{"formula": "N vacancy near the Si3N4/Al0.25Ga0.75N interface, polar faces of Al0.25Ga0.75N", "case": "5.5 Å into the amorphous Si3N4 from interface 1, the metal face, (0001), of Al0.25Ga0.75N against Si3N4, at a site bonded to 3 Si", "xc": "DFT-HSE06", "remark": "one site in one model; shallow levels aren't counted; the defect moves or rebonds away from this site", "stable charge state at the VBM of Al0.25Ga0.75N [e]": 1, "q(E_F = E_CBM), Al0.25Ga0.75N [e]": -1}
{"formula": "interstitial H near SiO2 on polar Al0.25Ga0.75N faces", "case": "3.6 Å into the amorphous SiO2 from interface 1, the metal face, (0001), of Al0.25Ga0.75N against SiO2, bonded to 1 O at charge +1, bonded to 1 Si at charge -1", "xc": "TASK", "remark": "one site in one model; shallow levels aren't counted; the defect moves or rebonds away from this site; its depth differs with its charge", "stable charge state at the VBM of Al0.25Ga0.75N [e]": 1, "q(E_F = E_CBM), Al0.25Ga0.75N [e]": -1}